* bare Ta(110), surface Ta atom (bonded to 10 Ta, and to Cl and Ta of the adsorbate; 0.1 Å above the adsorbate-free surface's top heavy atom; one of 2 alike) beside reacted TaCl5 (split into Cl3Ta (on Ta) and 2 × Cl (on Ta)), coverage 0.81 per nm²: PBEsol ΔSCF on r2SCAN+rVV10 geometries (remark: its lab check passed, but had no case like this; other products may be lower) core-level Ta 4f7/2 binding energy (from the Fermi level, calibrated to one measured line) 22.03 eV, core-level Ta 4f7/2 binding-energy shift (relative to the substrate's own line) 0.46 eV
* clean cubic TaN(100) in a distorted geometry, surface Ta atom (bonded to 5 N, and to C of the adsorbate; 0.6 Å below the adsorbate-free surface's top heavy atom; one of 3 alike) beside intact adsorbed hexafluorobutadiene, θ = 0.65 nm⁻²: PBEsol ΔSCF on r2SCAN+rVV10 geometries (remark: its lab check passed, but had no case like this; the thin slab distorts; the surface is metastable, as it has a lower form; the slab is probably too thin, so it may be 0.4 eV off; its calibration, in a metal, may not carry over; at best metastable, as a reacted form is lower) core-level Ta 4f7/2 binding energy (from the Fermi level, calibrated to one measured line) 23.55 eV